CCHCC(O)CH2CH2CC* dissociation into CCCH2CH2CO* and CCHC* on Ir(100)
functional: RPBE//rev-vdW-DF2
reaction barrier measured from the adsorbed reactant: 1.01 eV

ligand-exchange intermediate for Al(C2H5)F2(g) + Zn(C2H5)2(g) → Al(C2H5)2F(g) + Zn(C2H5)F(g), in the singlet state, with the new bonds and those yet to be cleaved
functional: ωB97X-D3(BJ)
r(Al–F) of the scissile bond: 1.74 Å
Mayer bond index of the Al-F bond that the reaction cleaves: 0.76
r(Zn–C) of the scissile bond: 2.09 Å
Mayer bond index of the Zn-C bond that the reaction cleaves: 0.62
d(Al–C) for the bond formed by the reaction: 2.18 Å
Mayer bond order of the Al–C bond formed in the reaction: 0.47

Cl-terminated Si0.5Ge0.5(100)-(2×1) (one Cl per dimer atom), O atom (in Cl2MoO2; bonded to Mo, and to Si of the surface) of reacted MoO2Cl2 (turned into Cl3MoO2 (with Cl from the slab, on Si)), areal coverage of 0.82 per square nanometer
functional: r2SCAN on r2SCAN+rVV10 geometries
remark: one random arrangement of the alloy; other products may be lower; less sure, as electrons probably drifted into a level that the hole pulls down
Bader charge on core-ionised O, counting the hole's positive charge: -0.84 e
adsorbate Bader electron gain in the core-hole state (overstates charge transfer): 0.34

4H-SiC, titanium–arsenic defect pair (Ti_Si–As_Si), 4H polytype, Si(h) and Si(k) sites, q = 0, S = 1/2, symmetry ~Cs
functional: DD-PBE0 on HSE06 geometries
sum of As atomic spin populations: 0.03 electrons
sum of C atomic spin populations: 0.11 electrons
sum of Si atomic spin populations: 0.11 electrons
sum of Ti atomic spin populations: 0.75 electrons

argutite (GeO2), tungsten dopant on a germanium site (W_Ge), direction-averaged, defect charge +2, carrier-phonon scattering not included
functional: HSE06 (partly with r2SCAN force constants) + T-matrix and Boltzmann transport
remark: the same calculation in r2SCAN missed its lab check on dopants that give free carriers; the defect's scattering is probably a little low
300 K lattice thermal conductivity at a defect density of 1E17 cm-3: 52.4 W/(m·K)
k_L (300 K, defect conc. 1e18 cm⁻³): 52.0 W/(m·K)
lattice thermal conductivity at 300 K for a defect concentration of 1 × 10¹⁹ cm⁻³: 49.0 W/(m·K)
lattice thermal conductivity at 300 K for a defect concentration of 1 × 10²⁰ cm⁻³: 35.5 W/(m·K)
lattice thermal conductivity κ_L (300 K, 1e21 defects/cm³): 15.4 W/(m·K)

O2 as a molecular interstitial in a low-density model of amorphous InGaZnO4 at 4.75 g/cm³, located by a void, where at net charge 0 it sits as triplet molecular O2, one end forming a 2.42 Å Zn–O bond and the other O free of metal bonds, electron chemical potential at the CBM, referred to gaseous O2
functional: r2SCAN
remark: a learned potential made the glass; not checked against measurements, and a related check on crystals missed; without dispersion; one site in one model
formation energy at charge 0: -0.20 eV
formation energy at charge -2: -0.65 eV

Rh (fcc) sigma-3 (112)[1-10] symmetric tilt grain boundary containing Pt, solute coverage of one atom per 0.71 nm²
functional: r2SCAN
remark: not checked against measurements
surface segregation energy from a substitutional site in bulk Rh, solute left at its as-cleaved site (negative if bound): -0.28 eV

Zr-O bond breaking by HF2⁻(aq) in ZrO2 modeled as a Zr(OH)3-OZr(OH)3 cluster, no added explicit water, 1 mol L⁻¹ etchant, pathway initiated by coordination of the incoming group at the metal
functional: B3LYP-D4/C-PCM
remark: this method missed its lab check; the metal has fewer neighbors than in many solids, so may react far more easily than its film; the metal may hold too few waters; with so few waters the barrier may be far off; ωB97M-V's barriers on metals are below measured ones; forms with a further bridge, which can be much lower, were left out
ΔG(lower → upper point) at T = 25 °C using the barrier-determining pair from ωB97M-V: 70.6 kJ/mol

H3O⁺-assisted hydrolysis of the Zr–N bond of ZrF3-NH2 (a model cluster for the oxidized zirconium nitride surface) in water, hydrolysis reaction, 3 additional explicit waters, etchant concentration 1 mol/L
functional: LC-ωPBE-D3(BJ)/SMD//B3LYP-D4
remark: this method missed its lab check; the metal has fewer neighbors than in many solids, so may react far more easily than its film; the metal may hold too few waters; ωB97M-V's barriers on metals are below measured ones
maximum Gibbs energy rise from the reactants or any minimum to a later transition state at 25 °C: 48.2 kJ/mol
lg(k/s⁻¹) per bond from Eyring theory at 25 °C and c(etchant) = 1 mol/L: 4.4

hydrolysis of the Si-Si bond in Si(SiH3)(OH)2-SiH3 (a cluster model of silicon) in aqueous solution, A-type (associative) path, +1 explicit H2O, neat water
functional: DLPNO-CCSD(T)/CBS//B3LYP-D4 plus ωB97M-V/SMD solvation
remark: this method missed its lab check; the change with temperature is unreliable
common logarithm of the transition-state theory (TST) rate per bond per second in pure water at 80 °C: -7.0
common logarithm of the transition-state theory (TST) rate per bond per second in pure water at 160 °C: -4.6

reaction Al(N(CH3)2)2I* → Al(N(CH3)2)I* + N(CH3)2* on Al-terminated D023-ZrAl3(110)
functional: harmonic transition-state theory on RPBE//rev-vdW-DF2
log10 k_fwd (s⁻¹) at 200 °C: 7.4
log10 k_fwd (s⁻¹) at 300 °C: 8.5
log10 k_fwd (s⁻¹) at 400 °C: 9.2
log10 of the reverse rate constant in s⁻¹ at 300 °C, per site at unit coverages: 2.5
common logarithm of the reaction probability per molecule striking the surface from the gas at 300 °C: -0.1

near-interface O interstitial in HfO2/Ge(001), 0.5 Å into the Ge from interface 1, the upper (001) face of Ge against HfO2, bonded to 2 Ge at charge +2, bonded to 1 Ge + 1 Hf at charge -2
functional: HSE06
remark: one site in one model; includes a wider rearrangement of the stack; not converged with the cell's size; this method missed its lab check
spacing of the (q/q−1) and (q+1/q) charge transition levels, U_eff = ε(q/q−1) − ε(q+1/q), at q = +1: -0.75 eV